Computed values

crystal, symmetry, theory, electronic DOS in a window of about ±0.4 eV centered on the Fermi energy [states/eV per atom]
CaIrIn₄, "Pmma, no. 51", GGA-PBEsol, 0.264